Simulation summary

formula & space group & case & functional & remark & result \\
\hline
CsHgNdSe3 & Cmcm, no. 63 & - & r2SCAN+rVV10 & - & √⟨u_a²⟩ of Hg at 298 K 0.144 Å; square root of the b-axis mean-square displacement of Hg at 298 K 0.166 Å; u_rms of Hg along c at 298 K 0.112 Å; √⟨u_a²⟩ of Se at 298 K 0.110 Å; square root of the b-axis mean-square displacement of Se at 298 K 0.121 Å; u_rms of Se along c at 298 K 0.111 Å \\
GaGeNSr2 & P2_1/m, no. 11 & p-type carriers & r2SCAN + spin-orbit coupling & The undoped crystal's own electrons and holes change the coefficient by 10 μV/K or more up to 10¹⁸ per cm³ at 300 K, up to 10¹⁹ at 600 K and up to 10²⁰ at 900 K, and the second set's often at heavier doping and lower temperature too. Those values hang on the gap, and on giving electrons and holes the same relaxation time. r2SCAN usually makes a gap too narrow. HSE06 gives these bands a gap of 0.50 eV & Seebeck coefficient α for a doping density of 1e+18/cm³ at 900 K 108 μV K⁻¹; Seebeck coefficient α for a doping density of 1e+19/cm³ at 900 K 133 μV K⁻¹; Seebeck coefficient α for a doping density of 1e+20/cm³ at 900 K 175 μV K⁻¹; Seebeck coefficient α for a doping density of 1e+21/cm³ at 900 K 53 μV K⁻¹ \\
AgCrP2Se6 & C2, no. 5 & - & r2SCAN+rVV10 & without LO-TO splitting & ω_max(Γ) 495 cm⁻¹ \\
Ba2GaSnAs & P21/m & at 300 K & r2SCAN+rVV10 & - & percentage ratio of third-order to harmonic forces under classical thermal sampling 22; four-phonon share of heat-carrying phonon scattering in per cent 9; Wigner coherence term as a percentage of total κL 4 \\
wadsleyite (Mg2O4Si) & - & - & r²SCAN & - & closest Si–O contact distance 1.64 Å; closest Mg–O contact distance 2.02 Å \\
BaCaSiS4 & P21/m & holes & r2SCAN + spin-orbit coupling & - & Seebeck coefficient α for a doping density of 1e+18/cm³ at 900 K 730 μV K⁻¹; Seebeck coefficient α for a doping density of 1e+19/cm³ at 900 K 532 μV K⁻¹; Seebeck coefficient α for a doping density of 1e+20/cm³ at 900 K 335 μV K⁻¹; Seebeck coefficient α for a doping density of 1e+21/cm³ at 900 K 150 μV K⁻¹ \\
AgInS2 & Pna21 & at 300 K & r²SCAN & - & lattice thermal conductivity κL of an individual 100 nm crystallite along the a axis 0.62 W m⁻¹ K⁻¹; intragrain lattice thermal conductivity along b for a grain size of 100 nm 0.62 W m⁻¹ K⁻¹; phonon thermal conductivity in the c direction inside one 100 nm grain 0.73 W m⁻¹ K⁻¹ \\
Ag2CdS4Sn & Pm, no. 6 & p-type carriers & r2SCAN + spin-orbit coupling & The undoped crystal's own electrons and holes change the coefficient by 10 μV/K or more up to 10²⁰ per cm³ at 300 K, up to 10²⁰ at 600 K and up to 10²⁰ at 900 K, and the second set's often at heavier doping and lower temperature too. Those values, of which some even have their sign reversed, hang on the gap, and on giving electrons and holes the same relaxation time. r2SCAN can close a real gap. HSE06 gives these bands a gap of 0.41 eV & Seebeck coefficient α for a doping density of 1e+18/cm³ at 900 K -49 μV K⁻¹; Seebeck coefficient α for a doping density of 1e+19/cm³ at 900 K -40 μV K⁻¹; Seebeck coefficient α for a doping density of 1e+20/cm³ at 900 K 58 μV K⁻¹; Seebeck coefficient α for a doping density of 1e+21/cm³ at 900 K 131 μV K⁻¹ \\
B3Ca4LiN6 & Im-3m, no. 229 & p-type carriers & r2SCAN + spin-orbit coupling & - & Seebeck coefficient α for a doping density of 1e+18/cm³ at 300 K 564 μV K⁻¹; Seebeck coefficient α for a doping density of 1e+19/cm³ at 300 K 367 μV K⁻¹; Seebeck coefficient α for a doping density of 1e+20/cm³ at 300 K 181 μV K⁻¹; Seebeck coefficient α for a doping density of 1e+21/cm³ at 300 K 54 μV K⁻¹ \\
PRh2 & Fm-3m, no. 225 & - & r²SCAN & - & single-axis rms displacement u_rms (Rh, 0 K) 0.032 Å; single-axis rms displacement u_rms (P, 0 K) 0.043 Å \\
BaAgP3O9 & P212121 & - & r²SCAN & - & max. EO coefficient rij 0.11 pm/V; maximum n³r 0.50 pm/V; largest electro-optic n³r normalised to the permittivity along the field 0.07 pm/V \\
pseudobrookite-type Ga2O5Ti & - & - & r²SCAN & - & ΔHf -2.5 eV atom⁻¹ \\
GeHgTe & P3m1, no. 156 & - & r2SCAN + spin-orbit coupling & The undoped crystal's own electrons and holes change the coefficient by 10 μV/K or more up to 10²¹ per cm³ at 300 K, up to 10²¹ at 600 K and up to 10²¹ at 900 K, and the second set's often at heavier doping and lower temperature too. Those values, of which some even have their sign reversed, hang on the overlap, and on giving electrons and holes the same relaxation time. r2SCAN can close a real gap. HSE06 gives these bands no gap & ni at 300 K 1.4e+21 per cm³; ni at 600 K 1.5e+21 per cm³; ni at 900 K 1.5e+21 per cm³ \\
O7Pb3Ti2 & I4/mmm, no. 139 & conduction electrons & r2SCAN + spin-orbit coupling & - & Seebeck coefficient α for a doping density of 1e+18/cm³ at 300 K -569 μV K⁻¹; Seebeck coefficient α for a doping density of 1e+19/cm³ at 300 K -371 μV K⁻¹; Seebeck coefficient α for a doping density of 1e+20/cm³ at 300 K -174 μV K⁻¹; Seebeck coefficient α for a doping density of 1e+21/cm³ at 300 K -30 μV K⁻¹ \\
MoS3SeW & P3m1, no. 156 & 300 K & r2SCAN+rVV10 & - & median mean free path (MFP) of heat-conducting phonons 250 nm; median speed of heat-carrying phonons 3.0 km s⁻¹; median relaxation time of heat-carrying phonons 55 ps \\
BiInO2 & P6_3/mmc, no. 194 & p-type carriers & r2SCAN + spin-orbit coupling & The undoped crystal's own electrons and holes change the coefficient by 10 μV/K or more up to 10²¹ per cm³ at 300 K, up to 10²¹ at 600 K and up to 10²¹ at 900 K, and the second set's often at heavier doping and lower temperature too. Those values, of which some even have their sign reversed, hang on the overlap, and on giving electrons and holes the same relaxation time. r2SCAN can close a real gap & Seebeck coefficient α for a doping density of 1e+18/cm³ at 900 K 1 μV K⁻¹; Seebeck coefficient α for a doping density of 1e+19/cm³ at 900 K 1 μV K⁻¹; Seebeck coefficient α for a doping density of 1e+20/cm³ at 900 K 1 μV K⁻¹; Seebeck coefficient α for a doping density of 1e+21/cm³ at 900 K -1 μV K⁻¹ \\